## SrIn5O8 (strontium indium oxide) in F-43m, no. 216
HSE06 results
DOS within ~0.4 eV of EF: 0.081 states/eV per atom

## FeZn3O4 (iron zinc oxide) in Amm2, no. 38, spins parallel
r2SCAN results
DOS within ~0.4 eV of EF: 0.165 states/eV per atom
DOS spin polarization near EF: -83.39 %
maximum spin magnetic moment on a single atom: 3.650 Bohr magnetons

## CrPt9Au2 intermetallic in P4/mmm, no. 123
LDA results
DOS within ~0.4 eV of EF: 1.154 states/eV per atom
DOS spin polarization near EF: 18.07 %
maximum spin magnetic moment on a single atom: 2.151 Bohr magnetons

## CoHgF2 in R-3m, spins up-up-down-down
r2SCAN results
DOS within ~0.4 eV of EF: 0.341 states/eV per atom
maximum spin magnetic moment on a single atom: 2.566 Bohr magnetons